{"formula": "gaseous CoCp(CO)(SMe2)⁺", "case": "doublet, cation of: carbonyl(cyclopentadienyl)(dimethyl sulfide)cobalt", "xc": "ωB97X-D3(BJ)", "Hirshfeld ρs(CO ligand)": 0.00, "Hirshfeld spin population on the dimethyl sulfide ligand": 0.01}